Computed values

## RbC4O2N2H3S (C2/m)
r²SCAN results
4p orbital population per Rb atom (occupied states): 6.0
band center ε_4p − E_VBM of occupied Rb states: -10.02 eV
2p orbital population per C atom (occupied states): 2.3
band center ε_2p − E_VBM of occupied C states: -6.15 eV
2p orbital population per O atom (occupied states): 4.8
band center ε_2p − E_VBM of occupied O states: -3.67 eV

## LuCuB5O10 (Ibam)
r2SCAN+U results
distance between the nearest boron and oxygen atoms: 1.34 Å
distance between the nearest copper and oxygen atoms: 1.97 Å
distance between the nearest lutetium and oxygen atoms: 2.22 Å

## Cu2O (Cmcm)
r²SCAN results
pressure coefficient of the band gap dE_g/dP: 1.1 meV/GPa
theoretical V(dE_g/dV): -0.07 eV
bulk modulus of elasticity: 62.7 GPa
experiment: Cu2O (Pn-3m): bulk modulus 105 GPa

## AgCsCl3 (I4/mmm)
r2SCAN+rVV10 results
Ag 4d contribution to N(EF) in states per eV per Ag atom: 0.31
Cl 3p contribution to N(EF) in states per eV per Cl atom: 0.19